| formula | case | functional | result |
|---|---|---|---|
| polar orthorhombic (Pca21) ZrO2 with Zn on 3.12% of the cation sites and compensating vacancies on 1.56% of the O sites | (111)-oriented film at +2% epitaxial strain, biaxial, one Zr31ZnO63 special quasirandom structure, uniform switching through the t-phase | r2SCAN+rVV10 | transition-state volume per cation 34.50 Å3; calculated bandgap energy (at the transition state) 4.22 eV |
| antipolar Pbca-HfO2 with 6.25% of the host cations replaced by yttrium and 1.56% of the oxygen sites left vacant to compensate | epitaxially strained to the (001) plane of the polar phase at -3% biaxial strain, in its own lowest-energy orientation, single Hf30Y2O63 SQS | r2SCAN+rVV10 | volume per cation 32.84 Å3; average biaxial film stress σ_f (compressive negative) -4.3 GPa |
| cation–anion codoped Pca2₁ ZrO2 (Y on 3.12% of cation sites, Cl on 1.56% of anion sites) | stress-free, one Zr31YO63Cl SQS, homogeneous ferroelectric reversal along the tetragonal-mediated path | r2SCAN+rVV10 | transition-state volume per cation 34.49 Å3; calculated bandgap energy (at the transition state) 4.46 eV |
| polar Pca2₁ ZrO2 with cation-site fractions of 6.25% Zn and 6.25% W | fully relaxed Zr28Zn2W2O64 supercell, one special quasi-random structure | r2SCAN+rVV10 | volume per cation 33.59 Å3; mean polar displacement of the anions from their fluorite sites 0.273 Å |